Li2Pd3O7 in C2/m was studied in r2SCAN, where its net magnetization equals 0.0 Bohr magnetons per atom.

Within PBE, SmMgTl intermetallic in #189 (remark: 4f moments left out) is found to have a net magnetization of 0.0 Bohr magnetons per atom.